| compound | system | method | remark | result |
|---|---|---|---|---|
| β-Si3N4(0001), surface coverage 6.0 NH2 nm⁻² and 6.0 NH nm⁻² | reaction N-H* + Mo(NtBu)2(NMe2)2 → N-Mo(NtBu)2(NMe2)* + HNMe2 (first ligand exchange), 1.50 nm² cell | ωB97M-V//r²SCAN+rVV10 | r2SCAN+rVV10 missed its lab check on barriers; includes a rearrangement after desorption | overall barrier (largest rise from any state to a later one, desorption included) 0.93 eV |
| gas-phase dissociative ionization e⁻ + SiCl(OEt) → Si(OEt)⁺ + Cl + 2 e⁻ | - | ωB97M-V//ωB97X-D3(BJ) | not checked against measurements | thermochemical threshold energy at 0 K 10.67 eV |
| gaseous Mo(O)H⁺ | triplet, cation of: hydridooxomolybdenum | ωB97X-D3(BJ) | - | harmonic wavenumber (mode 1 of 3 in ascending order) 515 cm-1; harmonic wavenumber (mode 2 of 3 in ascending order) 1177 cm-1; harmonic wavenumber (mode 3 of 3 in ascending order) 1988 cm-1 |
| Al(acac) adsorbed on Mo(321) | acac: acetylacetonate | rev-vdW-DF2 | - | net Bader charge on the adsorbate -0.21 e; work function change on adsorption (one adsorbate per 1.11 nm²) -0.51 eV; highest harmonic wavenumber of the adsorbate 3051 cm-1 |